Computed values

According to LAK on r²SCAN geometries, an In atom (bonded to 6 O; 3.79 Å from the defect) at an O vacancy (charge +2; the missing O was bonded to 2 Ga and 1 Zn; nearest metals Ga at 2.5 Å, Ga at 2.9 Å, Zn at 3.0 Å, Ga at 3.6 Å and In at 3.8 Å) in low-density non-crystalline InGaZnO4 (mass density 4.75 g/cm³) (remark: such values missed their lab check, which had only other elements; a learned potential made the glass) has a ¹¹⁵In quadrupolar coupling constant C_Q of -173 MHz.